DFT results

(02-21)-oriented Sc4N3H3 surface (space group P-3m1)
functional: r²SCAN
surface energy: 1.03 J/m²

(100)-oriented Ru2RhGe3 surface (space group P212121)
functional: r²SCAN
surface energy: 1.44 J/m²

Zr32O9N27 (space group R-3m), (0001) surface
functional: r²SCAN
surface energy: 0.11 J/m²

(001)-oriented Hf3ZrO surface (space group Cm)
functional: r²SCAN
surface energy: 1.83 J/m²

(0001)-oriented Sc3HfOs8 surface (space group P3m1)
functional: r²SCAN
surface energy: 2.68 J/m²

(0001)-oriented Ti7Ga4B8 surface (space group P-6m2)
functional: r²SCAN
surface energy: 0.94 J/m²

(112)-oriented LuFeB2 surface (space group Pnma)
functional: r²SCAN
surface energy: 2.31 J/m²

(312)-oriented TlInSe2 surface (space group I-42d)
functional: r²SCAN+rVV10
surface energy: 0.44 J/m²

(10-11)-oriented Pd3Se8 surface (space group R-3)
functional: r²SCAN
surface energy: 0.27 J/m²

MgTa2O6 (space group P-31m), (0001) surface
functional: r²SCAN
remark: may be polar
surface energy: 1.96 J/m²

LiAl2TaO6 (space group R3), (11-20) surface
functional: r²SCAN
surface energy: 1.62 J/m²

(0001)-oriented SrNi4B surface (space group P6/mmm), NM calculation
functional: r²SCAN
surface energy: 1.66 J/m²